Calculated properties

| Compound | Symmetry | System | Method | Remark | Formation energy [eV] |
|---|---|---|---|---|---|
| Hf4RhCu | P4/mmm | neutral Rh-on-Hf antisite defect (RhHf) (next to 9 Hf and 4 Rh), 24-atom supercell, referenced to the pure elements | vdW-DF-C09 | doubtful: it includes the strain energy of another functional's geometry | 0.59 |
| Ba3CaIr2O9 | P-3m1 | neutral O vacancy (VO) (next to 1 Ir), 30-atom supercell, referenced to the pure elements | r2SCAN+rVV10 | doubtful: it includes the strain energy of another functional's geometry | 3.53 |
| Zr7In | Fm-3m | neutral H interstitial (H_i), 32-atom supercell, In-rich conditions | SOGGA11 | doubtful: it includes the strain energy of another functional's geometry | -0.62 |
| InGaSb2 | C222 | neutral Ga vacancy (site 1 of 2), 36-atom cell, from the pure elements | WC | doubtful: it includes the strain energy of another functional's geometry | 0.77 |
| Ti5Al11 | P4mm | neutral Ti vacancy (VTi) (site 4 of 5), 32-atom supercell, Ti-rich conditions | optB86b-vdW | doubtful: it includes the strain energy of another functional's geometry | 1.90 |
| CdZnSSe | R3m | neutral Se vacancy (VSe) (site 3 of 4), 48-atom supercell, referenced to the pure elements | DFT (PBEsol) | - | 1.92 |
| Ba2ZrGeO6 | Fm-3m | neutral Cu interstitial (Cu_i), 40-atom supercell, referenced to the pure elements | DFT (r2SCAN) | - | 7.14 |
| ScCoPdZn | F-43m | neutral Sc-on-Zn antisite defect (ScZn), 32-atom supercell, referenced to the pure elements | DFT (PBEsol) | - | -0.08 |
| HfTaNi6 | P-6m2 | neutral Ni vacancy (site 1 of 2), 24-atom cell, from the pure elements | DFT (PBEsol) | - | 1.91 |
| InGa7P8 | Amm2 | neutral P vacancy (site 3 of 4), 32-atom cell, from the pure elements | rSCAN | doubtful: it includes the strain energy of another functional's geometry | 3.78 |
| double perovskite Sc2MnNiO6 | - | neutral Ni vacancy (VNi), 40-atom supercell, referenced to the pure elements | DFT (PBEsol) | not the ground state | 1.49 |
| Cs2Li3GaO4 | Ibam | neutral Ga-on-Li antisite defect (GaLi) (site 1 of 2), 40-atom supercell, referenced to the pure elements | hybrid DFT (HSE06) | doubtful: it includes the strain energy of another functional's geometry | 3.99 |
| GaAlSb2 | Pmm2 | neutral Al-on-Sb antisite defect (AlSb) (site 1 of 6), 24-atom supercell, referenced to the pure elements | PET-OMAD-S (machine-learned potential) | - | 2.04 |
| Ba2SrZn2Ga2 | R-3m | neutral Ba-on-Sr antisite defect (BaSr), 28-atom supercell, referenced to the pure elements | hybrid DFT (HSE06) | doubtful: it includes the strain energy of another functional's geometry | 0.22 |
| TiNi2Al | P63/mmc | neutral Ni-on-Ti antisite defect (NiTi), 32-atom supercell, referenced to the pure elements | DFT (r2SCAN) | - | 2.06 |
| AuAgIn4 | P4/mmm | neutral Ag vacancy (VAg), 24-atom supercell, referenced to the pure elements | PET-MAD-S 1.6 (machine-learned potential) | - | 0.42 |